First-principles data

CaMnAl9 (space group P63/mmc) was studied in r²SCAN (remark: With all its spins parallel, the crystal lies 42 meV per spin above this order in r2SCAN, which is far more than in the model. So its spins don't follow the model, and none of these values can be relied on), where its Curie Weiss temperature equals 77 K.

LiMn5Br12 (space group C2/m, monoclinic) was studied in r²SCAN, where its Curie Weiss temperature equals 26 K.

Within r²SCAN, Ca2YMg3 (space group P4/mmm, tetragonal) is found to have a Curie Weiss temperature of 74 K.

Within r²SCAN, Ta2Mn3Ni (space group R-3m, rhombohedral) is found to have a Curie Weiss temperature of -129 K.

EuIF (space group P4/nmm) was studied in r²SCAN+U, where its Curie Weiss temperature equals -3.4 K.

Within r²SCAN+U, NaEuGdH6 (space group P3) is found to have a Curie Weiss temperature of -26 K.

Within r²SCAN, NiCr5O9 (space group P-3) is found to have a Curie Weiss temperature of -189 K.

Within r²SCAN, Mo2CrGa (space group Ama2, orthorhombic) is found to have a Curie Weiss temperature of 128 K, a magnon bandwidth of 211 meV, a fastest magnon speed of 55 km/s and a slowest magnon speed of 25 km/s.

Within r²SCAN, FeCuSb2 (space group P-3m1) (remark: With all its spins parallel, the crystal lies 36 meV per spin above this order in r2SCAN, which is far more than in the model. So its spins don't follow the model, and none of these values can be relied on) is found to have a Curie Weiss temperature of 47 K.

SrInIrO6 (space group P-31c, trigonal) was studied in r²SCAN, where its Curie Weiss temperature equals 99 K.

VNi3Ga2 (space group P4/mmm, tetragonal) was studied in r²SCAN, where its Curie Weiss temperature equals 166 K.

HfTi2Ga (space group Cmcm, orthorhombic) was studied in r²SCAN (remark: The state that began with all its spins parallel has moments of quite other sizes, and lies 14 meV per spin above this order in r2SCAN, which is far less than in the model. So its spins don't follow the model, and none of these values can be relied on), where its Curie Weiss temperature equals -37 K.

Fe2GeO5 (space group P-1) was studied in r²SCAN, where its Curie Weiss temperature equals -320 K.

Within r²SCAN, YCoGa (space group P-62m, hexagonal) is found to have a Curie Weiss temperature of 52 K.

Within r²SCAN, Sr2Mn2O4Te (space group Pnma, orthorhombic) is found to have a Curie Weiss temperature of -442 K.

BaCoNiP2 (space group I-4m2, tetragonal) was studied in r²SCAN, where its Curie Weiss temperature equals 185 K.